Crystal	System	Functional	Remark	Result
β-phase Si₃N₄ (0001) surface with areal densities of 6.0 NH₂/nm² and 6.0 NH/nm²	band of the antisymmetric N-H stretch of weakly hydrogen-bonded NH2 bonded to Hf and Si (the lower in wavenumber of 2 such; one mode per cell) at the reacting site after the step N-HfCl2(NH2)* + NH3 → N-HfCl(NH2)2* + HCl (earlier: HfCl4 binds at N-H and loses Cl as HCl, then NH3 replaces the grafted group's Cl with NH2, releasing HCl), 1.5 nm² supercell	rev-vdW-DF2	not checked against measurements; the product may have lower forms	infrared intensity (per cell, field normal to the surface) 10 km/mol
α-cristobalite SiO₂(101) surface with 4.9 single silanol groups per nm²	band of the Si-O stretch of O bonded to Hf and Si (mixed with the Hf-O stretch of O bonded to Hf and Si; one mode per cell) at the reacting site after the step O-H* + Hf(OiPr)4 → O-Hf(OiPr)3* + iPrOH, 1.6 nm² supercell	r2SCAN+rVV10	not checked against measurements; the product may have lower forms	infrared intensity (per cell, field normal to the surface) 270 km/mol
clean Si(100)-p(2×2) with buckled dimers	band of the antisymmetric C-H stretch of CH3 bonded to N (the lower in wavenumber of 2 such; 2 modes per cell) at the reacting site after the step SiMe3(NMe2) → SiMe3* + NMe2*, 1.2 nm² supercell	r2SCAN+rVV10	not checked against measurements; the product may have lower forms	infrared intensity (per cell, field normal to the surface) 20 km/mol
hydroxylated monoclinic HfO2(-111), with 2.3 terminal OH and 2.3 bridging OH per nm²	band of the Hf-F stretch of F bonded to Hf and Mo (the higher in wavenumber of 2 such; 2 modes per cell) at the reacting site before the step O-MoF5* + H2O → O-MoF4(OH)* + HF (earlier: MoF6 binds at O-H and loses F as HF), 1.3 nm² cell	rev-vdW-DF2	not checked against measurements; other bonds also changed, which the equation doesn't show; less sure, as it couples to atoms that were held	infrared intensity (per cell, field normal to the surface) 46 km/mol
bare surface of amorphous InGaZnO₄	band of the antisymmetric deformation of CH3 bonded to Al (4 modes per cell) at the reacting site before the step AlMe2* → AlMe* + Me* (earlier: AlMe3 monomer dissociates at its bond to Me), 1.2 nm² supercell	GGA-PBEsol	not checked against measurements; one small patch, and a learned potential made the glass	infrared intensity (per cell, field normal to the surface) 6.2 km/mol
hydroxylated α-Al2O3(0001), with 15.3 bridging OH per nm²	band of the antisymmetric C-H stretch of CH2 bonded to C and Si (mixed with the antisymmetric C-H stretch of CH3 bonded to C; one mode per cell) at the reacting site after the step O-H* + Si(nPr)Cl3 → O-Si(nPr)Cl2* + HCl, 1.4 nm² cell	GGA-PBEsol	not checked against measurements; the product may have lower forms; rough, from few k-points	infrared intensity (per cell, summed over both in-plane directions) 26 km/mol
bare SnO₂(110) in the rutile structure	band of the antisymmetric Sn-O stretch of O bonded to Hf and three Sn (the higher in wavenumber of 2 such; one mode per cell) at the reacting site after the step HfCl4 → HfCl3* + Cl*, 1.3 nm² supercell	GGA-PBEsol	not checked against measurements; the product may have lower forms; less sure, as it couples to atoms that were held	infrared intensity (per cell, field normal to the surface) 17 km/mol
saturated GaN(101̄0) with one Ga–NH₂ bond per topmost Ga and one N–H bond per topmost N	band of the Ga-N stretch of NH2 bonded to Ga (one mode per cell) at the reacting site after the step N-H* + SiMe3(NMe2) → N-SiMe3* + HNMe2, 1.0 nm² supercell	r2SCAN+rVV10	not checked against measurements; the product may have lower forms	infrared intensity (per cell, field normal to the surface) 9.7 km/mol
ruthenium(0001) carrying a quarter monolayer of oxygen in hcp hollows, (2×2)	band of the antisymmetric N-C stretch of CH3 bonded to N (mixed with the rock of CH3 bonded to N; the higher in wavenumber of 2 such; 2 modes per cell) at the reacting site after the step Hf(NMe2)4 → Hf(NMe2)3* + NMe2*, 1.0 nm² supercell	r2SCAN+rVV10	not checked against measurements; the product may have lower forms	infrared intensity (per cell, field normal to the surface) 5.8 km/mol